Computed values

Formula & Symmetry & Method & Result \\
\hline
Al2Ag4Y3 & C2/m, monoclinic & r2SCAN & first-neighbor distance r(Ag–Al) 2.61 Å; first-neighbor distance r(Y–Ag) 3.09 Å \\
Pt2MoGeSi2 & Pmc21, orthorhombic & r2SCAN & first-neighbor distance r(Pt–Si) 2.39 Å; first-neighbor distance r(Pt–Ge) 2.49 Å; first-neighbor distance r(Mo–Ge) 2.56 Å \\
Sc3PdPt2In3 & P-62m & r2SCAN & first-neighbor distance r(Pd–In) 2.69 Å; first-neighbor distance r(Pt–In) 2.80 Å; first-neighbor distance r(Sc–Pt) 2.89 Å \\
In6MgSr & P4/mmm, tetragonal & r2SCAN & closest In–In contact distance 2.85 Å; first-neighbor distance r(Mg–In) 3.03 Å; first-neighbor distance r(Sr–In) 3.58 Å \\
La2Ir4Ge3Si & P-4m2 & r2SCAN & first-neighbor distance r(Ir–Ge) 2.47 Å; first-neighbor distance r(Ir–Si) 2.47 Å; first-neighbor distance r(La–Ge) 3.25 Å \\
Ag4Sr3Ge4 & Immm, orthorhombic & r2SCAN & closest Ge–Ge contact distance 2.45 Å; first-neighbor distance r(Ag–Ge) 2.58 Å; first-neighbor distance r(Sr–Ag) 3.36 Å; first-neighbor distance r(Sr–Ge) 3.38 Å \\
PtScLiSi & F-43m, cubic & r2SCAN & first-neighbor distance r(Li–Sc) 2.67 Å; first-neighbor distance r(Li–Si) 2.67 Å; first-neighbor distance r(Sc–Pt) 2.67 Å \\
Ru4Tb3Si12 & Cmce, orthorhombic & r2SCAN & first-neighbor distance r(Ru–Si) 2.32 Å; first-neighbor distance r(Tb–Si) 2.97 Å \\
Mn3YGe2 & P63/mmc, hexagonal & r2SCAN & first-neighbor distance r(Mn–Ge) 2.51 Å; closest Mn–Mn contact distance 2.66 Å; first-neighbor distance r(Y–Ge) 3.03 Å \\
Y6SnSb2 & P-62m & r2SCAN+rVV10 & first-neighbor distance r(Y–Sn) 3.03 Å; first-neighbor distance r(Y–Sb) 3.11 Å \\
Ca2Ge(PO4)2·2H2O & P-1, triclinic & r2SCAN & first-neighbor distance r(H–O) 0.99 Å; first-neighbor distance r(P–O) 1.52 Å; first-neighbor distance r(Ge–O) 2.25 Å; first-neighbor distance r(Ca–O) 2.36 Å \\
PuAgCsCl5 & C2/c, monoclinic & r2SCAN+U & first-neighbor distance r(Ag–Cl) 2.58 Å; first-neighbor distance r(Pu–Cl) 2.72 Å; first-neighbor distance r(Cs–Cl) 3.46 Å \\
Al3Au9Sr2 & C2/c, monoclinic & r2SCAN & first-neighbor distance r(Au–Al) 2.65 Å; first-neighbor distance r(Sr–Au) 3.12 Å \\
AmLaBr4 & C2/c, monoclinic & r2SCAN+rVV10 & first-neighbor distance r(Am–Br) 3.09 Å; first-neighbor distance r(La–Br) 3.09 Å \\
Nb5Ir4Au & P4/mmm & r2SCAN & first-neighbor distance r(Nb–Ir) 2.77 Å; closest Au–Au contact distance 2.86 Å \\
Ga2AuPt & Pmc21, orthorhombic & r2SCAN & first-neighbor distance r(Pt–Ga) 2.50 Å; first-neighbor distance r(Au–Ga) 2.60 Å \\
Rh4BaSb2O12 & I4/m, tetragonal & r2SCAN & first-neighbor distance r(Sb–O) 1.95 Å; first-neighbor distance r(Rh–O) 2.00 Å; first-neighbor distance r(Ba–O) 2.76 Å \\
Sc4C2Bi & R-3m & r2SCAN & first-neighbor distance r(Sc–C) 2.27 Å; first-neighbor distance r(Sc–Bi) 3.21 Å \\
TiFe2Co & F-43m & r2SCAN & closest Fe–Fe contact distance 2.52 Å; first-neighbor distance r(Ti–Co) 2.52 Å; first-neighbor distance r(Ti–Fe) 2.52 Å \\
MgVO2 & Fd-3m & r2SCAN+U & first-neighbor distance r(Mg–O) 2.10 Å; first-neighbor distance r(V–O) 2.17 Å \\
AgAu7In2Sn2 & I4/mmm & r2SCAN & first-neighbor distance r(Au–In) 2.68 Å; first-neighbor distance r(Ag–Au) 2.81 Å; closest Au–Au contact distance 2.81 Å; first-neighbor distance r(Au–Sn) 2.82 Å \\
U3Na9Si4O20F2 & P2/m, monoclinic & r2SCAN+U & first-neighbor distance r(Si–O) 1.61 Å; first-neighbor distance r(U–O) 1.85 Å; first-neighbor distance r(Na–F) 2.21 Å; first-neighbor distance r(Na–O) 2.29 Å \\
MoV5 & C2/m, monoclinic & r2SCAN & first-neighbor distance r(V–Mo) 2.57 Å; closest V–V contact distance 2.58 Å \\
ordered KSbSe1.5S0.5 & P1, triclinic & r2SCAN+rVV10 & first-neighbor distance r(Sb–S) 2.44 Å; first-neighbor distance r(Sb–Se) 2.58 Å; first-neighbor distance r(K–Se) 3.22 Å; first-neighbor distance r(K–S) 3.23 Å \\